Simulation summary

With WC, we obtain for monoclinic Pb2SeSO6 (Pm) (remark: doubtful: it includes the strain energy of another functional's geometry) an energy of mixing from PbSO3 and PbSeO3 in the P21/m structure of 0.020 meV/atom.